Computed values

crystal, symmetry, functional, result
BaMg2As2O8, R-3, DFT-HSE06, formation energy from the elements -2.26 eV atom⁻¹
BaAs2O6, C2/c, DFT-r2SCAN, average volume per atom 14.2 Å³/atom